r²SCAN+rVV10 predicts that a-(HfO₂)₀.₆₇₄(La₂O₃)₀.₁₆₃(SiO₂)₀.₀₉₃(BaO)₀.₀₇ (remark: a learned potential made the glass) has a density of 7.60 g/cm³. r²SCAN+rVV10 predicts that a-In₆Ge₂₃Sb₂₂Se₄₉ (at.%) (remark: a learned potential made the glass) has a density of 5.20 g/cm³.